{"compound": "gallium(II) sulfide", "space_group": "R-3m", "system": "p-type carriers", "method": "PBEsol on HSE06 bands", "drift mobility μ_a along a at T = 300 K [cm²/(V s)]": 23, "drift mobility along the c axis at 300 K [cm²/(V s)]": 170}
{"compound": "orthorhombic germanium monosulfide", "system": "conduction-band electrons", "method": "PBEsol on HSE06 bands + spin-orbit coupling", "300 K drift mobility [cm²/(V s)]": 47, "weighted mobility (T = 300 K) [cm²/(V s)]": 83, "diffusivity D (T = 300 K) [cm²/s]": 1.2, "τ_m(300 K) [fs]": 12, "relative contribution of the acoustic branches to electrical resistivity (nearest 5%)": 15, "conductivity mass (300 K) [m0]": 0.47}
{"compound": "Zr3GeO8", "space_group": "I-42m", "system": "p-type carriers", "method": "PBEsol on HSE06 bands + spin-orbit coupling", "remark": "The power factor isn't converged with the carriers' mesh of wavevectors", "drift mobility μ_a along a at T = 300 K [cm²/(V s)]": 6.5, "drift mobility along the c axis at 300 K [cm²/(V s)]": 6.7}
{"compound": "orthorhombic beryllium silicon nitride", "space_group": "Pna21", "system": "p-type carriers", "method": "PBEsol on HSE06 bands", "remark": "Along at least one direction, the mobility isn't converged", "300 K drift mobility [cm²/(V s)]": 76, "weighted mobility (T = 300 K) [cm²/(V s)]": 250, "diffusivity D (T = 300 K) [cm²/s]": 2.0, "τ_m(300 K) [fs]": 68, "conductivity mass (300 K) [m0]": 1.6, "multivalley density of states effective mass (300 K) [m0]": 2.2}